Calculations on In7Sn5 intermetallic in No. 25 with DFT (r2SCAN) yield a calculated VBM–CBM gap of 0.0 eV. Calculations on Ca4ScAg5 intermetallic in No. 123 with DFT (r2SCAN) yield an energy width ΔE of the hyperbolic window of 0.00 eV and a ⟨ε2^inter⟩ (800–2500 nm) of 17. With DFT (r2SCAN), we obtain for Nb6Ir7Al16 in Fm-3m a Vzz(Nb) of 7.21 ×10²¹ V/m², a Nb-site field-gradient asymmetry parameter of 0.00, a size of the Nb NMR quadrupolar coupling CQ of 55.8 MHz and a highest nuclear quadrupole resonance frequency of niobium of 9.30 MHz. With r2SCAN+rVV10, we obtain for La6Ge2SbTe3 in No. 12 a bulk modulus B of 58 GPa. With DFT (r2SCAN), we obtain for Sc3CoSn3 intermetallic in No. 12 an average Bader volume per Sc atom of 12.8 Å³, an average Bader volume per Co atom of 19.0 Å³ and an average Bader volume per Sn atom of 30.9 Å³. With DFT (r2SCAN), we obtain for Cs2Mo3O12Se in No. 173 a modulus of rigidity of 20.8 GPa, an E-modulus of 54.0 GPa, a ν of 0.30, a density ρ of 4.69 g/cm^3, a bulk modulus B of 35.9 GPa and a universal anisotropy of 2.0. Calculations on the yttrium ruthenium silicide Y3RuSi3 in No. 12 with DFT (r2SCAN) yield a bulk modulus B of 103 GPa. With DFT (r2SCAN), we obtain for KTeO2Br in No. 11 an E above hull of 82 meV atom⁻¹, a cohesive energy of 3.37 eV atom⁻¹, a density ρ of 3.98 g/cm^3 and a formation energy with SOC of -1.335 eV atom⁻¹. With r2SCAN+rVV10, we obtain for CrAgP2Se6 in No. 5 a 44 component of the elastic stiffness tensor in Voigt notation of 7.4 GPa, a 55 component of the elastic stiffness tensor in Voigt notation of 7.8 GPa, a 66 component of the elastic stiffness tensor in Voigt notation of 28.6 GPa, a 15 component of the elastic stiffness tensor in Voigt notation of 0.1 GPa, a 25 component of the elastic stiffness tensor in Voigt notation of -0.5 GPa and a 35 component of the elastic stiffness tensor in Voigt notation of -0.2 GPa. With DFT (r2SCAN), we obtain for Y2Ni3Si in P63/mmc an E_form of -0.6 eV atom⁻¹. With DFT (r2SCAN), we obtain for the bismuth copper oxide BiCu3O4 in No. 223 an absolute value of the spin moment μS at the Cu site (SOC included) of 0.38 μB. With r2SCAN+rVV10, we obtain for Zn2(TeO3)Cl2 in Pccn an average Bader volume per Zn atom of 10.8 Å³, an average Bader volume per Te atom of 20.0 Å³, an average Bader volume per Cl atom of 32.3 Å³ and an average Bader volume per O atom of 14.0 Å³. Calculations on ZrCoPtIn intermetallic in No. 216 with DFT (r2SCAN) yield an avg. Bader charge (Zr) of 1.65 e, an avg. Bader charge (Co) of -0.29 e, an avg. Bader charge (Pt) of -1.70 e and an avg. Bader charge (In) of 0.34 e. With DFT (r2SCAN), we obtain for La4RhPt3 intermetallic in No. 25 a Pt 5d electron count per atom (filled states) of 8.9 and a barycentre of the filled part of the Pt 5d band referenced to the Fermi energy of -3.43 eV. Calculations on Zn4P6Se18 in No. 12 with hybrid DFT (HSE06) yield a calculated VBM–CBM gap of 1.7 eV. Calculations on AcCs3Sb2O8 in No. 164 with r2SCAN shifted to the HSE06 gap yield a long-wavelength refractive index of 1.74, an ε∞ of 3.03, a n at 589 nm of 1.77, an optical anisotropy Δn in the long-wavelength limit of 0.039, a birefringence Δn at 589 nm of 0.043 and an Abbe number of 37. With DFT (r2SCAN), we obtain for the gadolinium platinum silicide GdPtSi in No. 109 a Vzz(Gd) of 2.62 ×10²¹ V/m², a Gd-site field-gradient asymmetry parameter of 0.87, a size of the Gd NMR quadrupolar coupling CQ of 80.6 MHz, a highest nuclear quadrupole resonance frequency of gadolinium of 45.1 MHz, a Vzz(Si) of 2.16 ×10²¹ V/m² and a Si-site field-gradient asymmetry parameter of 0.33. With r2SCAN+rVV10, we obtain for AgBSe2 in No. 12 an avg. Bader charge (Ag) of 0.36 e, an avg. Bader charge (B) of 0.91 e and an avg. Bader charge (Se) of -0.63 e. With DFT (r2SCAN), we obtain for the barium scandium tungsten oxide Ba3Sc2WO9 in No. 164 a hole eff. mass (ab plane) of 1.8 mₑ and a mh* (∥ c) of 5.4 mₑ. With r2SCAN+rVV10 shifted to the HSE06 gap, we obtain for the sodium strontium yttrium bromide NaSrYBr6 in No. 163 an E_onset (direct absorption, α = 1/μm) of 5.48 eV, a calculated absorption onset relative to the band gap of 0.23 eV, an E_onset (direct absorption, α = 10/μm) of 5.60 eV, a direct absorption coefficient at 589 nm of 0.00 per μm and an ideal PCE at 0.5 μm absorber thickness (direct transitions only) of 0.0 %. Calculations on Pt2Ga2Al intermetallic in No. 164 with DFT (r2SCAN) yield a Pt 5d electron count per atom (filled states) of 9.0, a barycentre of the filled part of the Pt 5d band referenced to the Fermi energy of -4.29 eV, a Ga 4s electron count per atom (filled states) of 1.0, a barycentre of the filled part of the Ga 4s band referenced to the Fermi energy of -7.50 eV, a Ga 4p electron count per atom (filled states) of 2.1 and a barycentre of the filled part of the Ga 4p band referenced to the Fermi energy of -4.35 eV. Calculations on AgAu2Zn5 in I4/mmm with DFT (r2SCAN) yield an E_form of -0.1 eV atom⁻¹. Calculations on Ba3SrPd intermetallic in No. 31 with r2SCAN+rVV10 yield a ρλ along the worst axis of 131 ×10⁻¹⁶ Ω m² and a charge-current spin polarization Pj of -10 %. With DFT (r2SCAN), we obtain for Na3Y2NpS6 in C2/m a m*_DOS (electrons) of 1.3 mₑ, a conduction band effective density of states Nc at 300 K of 3.8e+19 cm^-3, a separation between the lowest conduction band and the next one of the same spin of 0.02 eV, a hole effective mass mh* of 33 mₑ, a valence band DOS mass of 11 mₑ and a VB effective density of states at 300 K of 8.7e+20 cm^-3. Calculations on the silver gold sulfide AgAu3S2 in No. 166 with r2SCAN+rVV10 yield an avg. Bader charge (Ag) of 0.44 e, an avg. Bader charge (Au) of 0.12 e and an avg. Bader charge (S) of -0.40 e. With DFT (r2SCAN), we obtain for CoRh2Pt6 intermetallic in No. 69 an average Bader volume per Co atom of 9.7 Å³, an average Bader volume per Rh atom of 13.5 Å³ and an average Bader volume per Pt atom of 15.8 Å³. With r2SCAN+rVV10, we obtain for the barium platinum arsenide Ba2PtAs2 in No. 12 a 44 component of the elastic stiffness tensor in Voigt notation of 29.9 GPa, a 55 component of the elastic stiffness tensor in Voigt notation of 35.5 GPa, a 66 component of the elastic stiffness tensor in Voigt notation of 22.0 GPa, a 15 component of the elastic stiffness tensor in Voigt notation of -4.0 GPa, a 25 component of the elastic stiffness tensor in Voigt notation of 1.5 GPa and a 35 component of the elastic stiffness tensor in Voigt notation of -2.3 GPa. Calculations on the palladium tin telluride Pd14SnTe in No. 123 with DFT (r2SCAN) yield a DOS(EF) (with SOC) of 0.77 per eV per atom. Calculations on C16H16O7 in No. 43 with r2SCAN+rVV10 yield an electron m* (∥ c) of 2.4 mₑ, an effective electron mass in the b direction of 3.6 mₑ and an electron effective mass along [100] of 7.2 mₑ. Calculations on Ni6AlGe in P4/mmm with DFT (r2SCAN) yield an absorption cross section per unit volume of a small sphere in water from 400 to 700 nm of 21 μm²/μm³ and an absorption cross section per unit volume of a small sphere in water from 700 to 1350 nm of 4.1 μm²/μm³. With r2SCAN+rVV10, we obtain for the lead selenide PbSe in No. 8 an electron effective mass perpendicular to the ab plane of 0.23 mₑ, an electron effective mass along [100] of 0.35 mₑ and an effective electron mass in the b direction of 0.42 mₑ. When PbSe (Fm-3m) is measured, the electron mass is 0.07 m_e (300 K). With DFT (r2SCAN), we obtain for LaRh4B in P6/mmm a Vzz(B) of -0.52 ×10²¹ V/m², a B-site field-gradient asymmetry parameter of 0.00, a size of the B NMR quadrupolar coupling CQ of 0.507 MHz and a highest nuclear quadrupole resonance frequency of boron of 0.254 MHz.